DFT results

hexagonal In2SeS (P6_3mc); PBE+D3(BJ); electron band mass 0.11 m0
tetragonal perovskite BaTiO3, (100)-plane biaxial strain: +3%; PBEsol; electron band mass 0.65 m0; vs measured: BaTiO3 (P4mm): electron mass 6.5 m_e (n-type)
AlB3N4 (Imm2); GFN1-xTB (tight binding) (remark: doubtful: it relaxed to a cell whose proportions differ from the given one's by over 8%); electron band mass 1.22 m0
cubic InF3 (Pm-3m), keeping the ScF3 lattice; PBEsol; electron band mass 0.43 m0